| compound | symmetry | system | method | remark | result |
|---|---|---|---|---|---|
| Mg3Sc5MnSi6 | #12 | well-separated dopants | HSE | - | DOS within ~0.4 eV of EF 0.298 states/eV per atom; spin polarization near EF 9.91 %; M_tot per cell 8.001 Bohr magnetons; maximum spin magnetic moment on a single atom 4.325 Bohr magnetons |
| Pd13In3 | Amm2 | neutral Pd vacancy (site 4 of 7), 32-atom cell | HISS | - | DOS within ~0.4 eV of EF 0.400 states/eV per atom |
| Co3Si | #140 | Zn substitutional on Si, 1-in-8 replacement | HSE | doubtful: the run may have ended in a false, metastable or unconverged electronic or spin state | DOS within ~0.4 eV of EF 0.240 states/eV per atom; spin polarization near EF -7.55 %; M_tot per cell 37.67 Bohr magnetons; maximum spin magnetic moment on a single atom 1.788 Bohr magnetons |
| Hf3Fe2In3 | #157 | Ge substitutional on In, 1-in-9 replacement | GGA-PBEsol | - | DOS within ~0.4 eV of EF 0.752 states/eV per atom |
| Ca2Cu4Zn3Al | #115 | neutral Zn-site vacancy (5-fold site), 30-atom host supercell | GGA-PBEsol | - | DOS within ~0.4 eV of EF 0.440 states/eV per atom |
| MnP-type palladium monosilicide | - | Sn substitutional on Si, 1-in-16 replacement | optB88-vdW | - | DOS within ~0.4 eV of EF 0.281 states/eV per atom |
| Hf2MnB2 | #127 | Cu substitutional on Mn, 1-in-6 replacement | HSE | - | DOS within ~0.4 eV of EF 0.281 states/eV per atom |
| MoB | C2/c | Mg substituting for Mo, 1 in 14 | r²SCAN | - | DOS within ~0.4 eV of EF 0.394 states/eV per atom |
| Ti3Pd5 | #123 | vanadium substitutional on Pd (next to 5 Pd and 5 Ti), 1-in-20 replacement | r²SCAN+D3(BJ) | - | DOS within ~0.4 eV of EF 0.641 states/eV per atom; spin polarization near EF 3.65 %; M_tot per cell 4.138 Bohr magnetons; maximum spin magnetic moment on a single atom 2.255 Bohr magnetons |
| NiAl5 | #140 | - | TM | - | DOS within ~0.4 eV of EF 0.292 states/eV per atom |
| Ti2NbPd8 | C2/m | - | HSE | - | DOS within ~0.4 eV of EF 0.395 states/eV per atom |
| Ba2Pd3Ga4Sn | C222 | Al substituting for Ga (site 1 of 3), 1 in 12 | r²SCAN+SOC | - | DOS within ~0.4 eV of EF 0.513 states/eV per atom |
| Zr2ZnPd8Ag | #107 | well-separated dopants | HSE | - | DOS within ~0.4 eV of EF 0.154 states/eV per atom |
| Mg5In4Ga | #123 | Pb substitutional on In (site 2 of 2), 1-in-16 replacement | r²SCAN+rVV10+SOC | doubtful | DOS within ~0.4 eV of EF 0.343 states/eV per atom |
| HfVS4 | P-3m1 | Ga substituting for V, 1 in 6 | rVV10 | - | DOS within ~0.4 eV of EF 0.331 states/eV per atom; spin polarization near EF 82.78 %; M_tot per cell 4 Bohr magnetons; maximum spin magnetic moment on a single atom 1.230 Bohr magnetons |
| Mg2ScZn | P4mm | - | HSE | - | DOS within ~0.4 eV of EF 0.486 states/eV per atom |
| YZr2N3 | P-3m1 | - | HSE | - | DOS within ~0.4 eV of EF 0.241 states/eV per atom |
| Ba3CaRu2O9 | P-3m1 | - | rMS-RPBEl | - | DOS within ~0.4 eV of EF 0.610 states/eV per atom |
| NbTe5 | #63 | - | optB88-vdW | - | DOS within ~0.4 eV of EF 0.469 states/eV per atom |
| Pt2AgSe4 | I41/amd | S substituting for Se, 1 in 16 | r²SCAN | - | DOS within ~0.4 eV of EF 0.463 states/eV per atom |
| V3Co | Pm-3n | Rh substituting for Co, 1 in 8 | GGA-PBEsol | - | DOS within ~0.4 eV of EF 1.028 states/eV per atom |
| orthorhombic copper germanium selenide | #44 | P substitutional on Cu, 1-in-10 replacement | HSE | - | DOS within ~0.4 eV of EF 0.014 states/eV per atom |
| Au5SiSb | #123 | neutral Si self-interstitial, 28-atom host supercell | GGA-PBEsol | - | DOS within ~0.4 eV of EF 0.297 states/eV per atom |
| L21 ZrAu2In | - | neutral O interstitial defect, 32-atom host supercell | r²SCAN+D3(BJ)-ATM | - | DOS within ~0.4 eV of EF 0.353 states/eV per atom |